Simulation summary

We ran DFT-r2SCAN on ordered Hf0.5Ti1.5SiC3 (space group No. 156) (under biaxial strain of -0.75% in the (0001) plane) and found that its energy difference ΔE with respect to the unstrained lattice is 1.540 meV atom⁻¹ and its avg. in-plane stress (+ = tension) is -2.638 GPa. We ran optPBE-vdW on Ba2LuPO6 (space group Fm-3m) (+1.6% biaxial strain in the (001) plane, other dimensions held) and found that its energy difference ΔE with respect to the unstrained lattice is 6.584 meV atom⁻¹ and its avg. in-plane stress (+ = tension) is 5.272 GPa. When CdCaAsH (space group No. 186) (ε_[11-20] = +1.5%, uniaxial) is calculated with GAM, the energy difference ΔE with respect to the unstrained lattice is 0.856 meV atom⁻¹ and the applied uniaxial stress (σ > 0 for tension) is 0.889 GPa. We ran r2SCAN-L on CdSn2Se2Te (space group P3m1) (+3% biaxial strain in the (0001) plane, other dimensions held) and found that its energy difference ΔE with respect to the unstrained lattice is 12.65 meV atom⁻¹ and its avg. in-plane stress (+ = tension) is 2.405 GPa. We ran DFT-PBEsol on InAuHf (space group No. 216) (under biaxial strain of +2% in the (001) plane) and found that its energy difference ΔE with respect to the unstrained lattice is 9.451 meV atom⁻¹ and its avg. in-plane stress (+ = tension) is 3.531 GPa. When beta-GaSe (space group P63/mmc) (+1.5% uniaxial strain along [1-100]) is calculated with DFT (LDA), the energy difference ΔE with respect to the unstrained lattice is 1.380 meV atom⁻¹ and the applied uniaxial stress (σ > 0 for tension) is 1.347 GPa. We ran MACE-MPA-0 (machine-learned potential) on ordered CaCuP0.5As0.5 (space group No. 187) (ε_[1-100] = +0.8%, uniaxial) and found that its energy difference ΔE with respect to the unstrained lattice is 0.490 meV atom⁻¹ and its applied uniaxial stress (σ > 0 for tension) is 1.005 GPa. When orthorhombic BaSi2 (ε_[010] = -2%, uniaxial) is calculated with DFT-PBEsol, the energy difference ΔE with respect to the unstrained lattice is 1.945 meV atom⁻¹ and the applied uniaxial stress (σ > 0 for tension) is -1.110 GPa. When ordered Hf0.5Ti0.5S0.25Se1.75 (space group No. 156) (under biaxial strain of +1% in the (0001) plane) is calculated with r2SCAN+D3(BJ), the energy difference ΔE with respect to the unstrained lattice is 1.990 meV atom⁻¹ and the avg. in-plane stress (+ = tension) is 1.396 GPa. We ran EAM (force field) on PdNiPt8 (space group No. 83) (under biaxial strain of -0.8% in the (001) plane) and found that its energy difference ΔE with respect to the unstrained lattice is 1.440 meV atom⁻¹ and its avg. in-plane stress (+ = tension) is -2.001 GPa. We ran DFT-r2SCAN on AlGaScN3 (space group No. 156) (under biaxial strain of +1.5% in the (0001) plane, other dimensions fixed) and found that its energy difference ΔE with respect to the unstrained lattice is 7.971 meV atom⁻¹ and its avg. in-plane stress (+ = tension) is 8.740 GPa. We ran PBEsol+D3(BJ) on rock-salt CaTe (space group No. 225) (under biaxial strain of -2.4% in the (001) plane) and found that its energy difference ΔE with respect to the unstrained lattice is 14.73 meV atom⁻¹ and its avg. in-plane stress (+ = tension) is -3.372 GPa. We ran r2SCAN+D3(BJ) on 1T-HfS2 (under biaxial strain of +0.75% in the (0001) plane) and found that its energy difference ΔE with respect to the unstrained lattice is 1.265 meV atom⁻¹ and its avg. in-plane stress (+ = tension) is 1.318 GPa. We ran PET-MAD-S 1.6 (machine-learned potential) on lonsdaleite Ge (+3% [1-100] uniaxial strain, lateral dimensions fixed) and found that its energy difference ΔE with respect to the unstrained lattice is 6.944 meV atom⁻¹ and its applied uniaxial stress (σ > 0 for tension) is 3.192 GPa. When B2NP (space group R3m) (+1.5% biaxial strain in the (10-10) plane) is calculated with DFT-r2SCAN, the energy difference ΔE with respect to the unstrained lattice is 6.660 meV atom⁻¹ and the avg. in-plane stress (+ = tension) is 8.159 GPa. We ran DFT-r2SCAN on Cu2SrO2 (space group No. 141) (ε_[110] = +0.8%, uniaxial) and found that its energy difference ΔE with respect to the unstrained lattice is 0.172 meV atom⁻¹ and its applied uniaxial stress (σ > 0 for tension) is 0.467 GPa. When InAlP2 (space group P-4m2) (+3% biaxial strain in the (100) plane, other dimensions held) is calculated with GFN1-xTB (tight binding), the energy difference ΔE with respect to the unstrained lattice is 20.07 meV atom⁻¹ and the avg. in-plane stress (+ = tension) is 4.210 GPa. We ran DFT (LDA) on TlKS3 (space group No. 36) (strained +1.12% in shear between [001] and [010]) and found that its energy difference ΔE with respect to the unstrained lattice is 0.112 meV atom⁻¹ and its shear stress is 0.134 GPa. We ran GFN1-xTB (tight binding) on beta-Sn (space group I41/amd) (+2.4% biaxial strain in the (100) plane, other dimensions held) (remark: doubtful) and found that its energy difference ΔE with respect to the unstrained lattice is -67.77 meV atom⁻¹ and its avg. in-plane stress (+ = tension) is -0.899 GPa. When monoclinic InSe (strained +1.12% in shear between [010] and [100]) is calculated with r2SCAN+D3(BJ), the energy difference ΔE with respect to the unstrained lattice is 0.264 meV atom⁻¹ and the shear stress is 0.276 GPa. When ordered In0.75Al0.25P (space group No. 121) (under biaxial strain of -2.4% in the (100) plane) is calculated with DFT-PBEsol, the energy difference ΔE with respect to the unstrained lattice is 8.816 meV atom⁻¹ and the avg. in-plane stress (+ = tension) is -2.510 GPa. When GaPO4 (space group I-4) (+1.5% uniaxial strain along [110]) is calculated with DFT (LDA), the energy difference ΔE with respect to the unstrained lattice is 0.253 meV atom⁻¹ and the applied uniaxial stress (σ > 0 for tension) is 0.441 GPa. When Li2O (space group No. 136) (ε_[100] = +0.75%, uniaxial) is calculated with rigid-ion Morse (force field), the energy difference ΔE with respect to the unstrained lattice is -0.105 meV atom⁻¹ and the applied uniaxial stress (σ > 0 for tension) is -0.384 GPa. When AgCuB2S2Se2 (space group No. 5) (under biaxial strain of -1.6% in the (010) plane) is calculated with PET-OMat-S (machine-learned potential), the energy difference ΔE with respect to the unstrained lattice is 2.995 meV atom⁻¹ and the avg. in-plane stress (+ = tension) is -1.804 GPa. When ordered BaSn0.5Ge0.5 (space group No. 38) (under biaxial strain of +1.5% in the (001) plane) is calculated with MACE-MPA-0 (machine-learned potential), the energy difference ΔE with respect to the unstrained lattice is 3.404 meV atom⁻¹ and the avg. in-plane stress (+ = tension) is 0.977 GPa. When InGaTe3 (space group Cmc21) (+1.5% uniaxial strain along [100]) is calculated with PET-MAD-S 1.6+D3(BJ) (machine-learned potential), the energy difference ΔE with respect to the unstrained lattice is 1.190 meV atom⁻¹ and the applied uniaxial stress (σ > 0 for tension) is 0.783 GPa. We ran DFT-r2SCAN on GaCdSbSe (space group No. 160) (under biaxial strain of -1% in the (0001) plane) and found that its energy difference ΔE with respect to the unstrained lattice is 2.148 meV atom⁻¹ and its avg. in-plane stress (+ = tension) is -1.097 GPa. When Al3Ga4P3Sb4 (space group No. 160) (strained +2.25% in shear between [0001] and [1-100]) is calculated with SevenNet-l3i5 (machine-learned potential), the energy difference ΔE with respect to the unstrained lattice is 1.000 meV atom⁻¹ and the shear stress is 0.554 GPa. We ran r2SCAN+D3(BJ) on ordered WS1.5Te0.5 (space group No. 156) (+2% [11-20] uniaxial strain, lateral dimensions fixed) and found that its energy difference ΔE with respect to the unstrained lattice is 5.258 meV atom⁻¹ and its applied uniaxial stress (σ > 0 for tension) is 4.190 GPa. When Hg2Zn4TeSSe4 (space group C2) (+1.2% shear strain between [100] and [010]) is calculated with DFT-PBEsol, the energy difference ΔE with respect to the unstrained lattice is 0.348 meV atom⁻¹ and the shear stress is 0.378 GPa. When 15R-ZnS (space group No. 160) (ε_[11-20] = +2.4%, uniaxial) is calculated with MACE-MPA-0 (machine-learned potential), the energy difference ΔE with respect to the unstrained lattice is 2.948 meV atom⁻¹ and the applied uniaxial stress (σ > 0 for tension) is 1.933 GPa. We ran DFT-r2SCAN on Mg2C (space group No. 225) (under biaxial strain of +3% in the (001) plane) and found that its energy difference ΔE with respect to the unstrained lattice is 20.77 meV atom⁻¹ and its avg. in-plane stress (+ = tension) is 7.825 GPa.